[Mn(C3H2O4)(OH)(H2O)4]⁻ anion in water, octahedral, sextet, ligand bound by 1 carboxyl O; ligand, in any protonation state: malonate; B3LYP-D4/C-PCM with 12 explicit outer waters; average Mn–O(carboxyl) bond length: 2.234 Å; average Mn–O distance to the hydroxo ligands: 2.093 Å; average manganese–water bond length: 2.268 Å; number of solute–H···OH₂ hydrogen bonds to the outer waters: 6; total number of HBs accepted from the outer solvating waters: 10